Simulation summary

Compound  Case  Method  Remark  Activation barrier (from the adsorbed state) [eV]  Transition-state energy (relative to the separated reactants) [eV]  Reverse barrier (from the adsorbed products) [eV]
biaxially strained Cl-covered Si(001)-(2×1), ε = −3.0%  reaction GeH4(g) + Cl* → H* + GeH3Cl(g) (exchange with a surface group; the two bonds swap partners) at a surface Si atom, 2.22 nm² surface cell  HSE06-D3(BJ)//r²SCAN+rVV10  not checked against measurements  1.71  1.52  1.14